DFT results

Within r²SCAN+U, alpha-PbO2-type MnF$_{2}$ (anion: F) is found to have an energy of hydrolysis to HF of 0.50 eV per H₂O.
Within r2SCAN, Gd$_{2}$OSeF$_{2}$ [P6$_{3}$/m] (anion: F) is found to have an energy of hydrolysis to HF of 0.77 eV per H₂O.
GaBF$_{4}$ [I$\bar{4}$2m] (anion: F) was studied in r2SCAN, where its energy of hydrolysis to HF equals -0.63 eV per H₂O.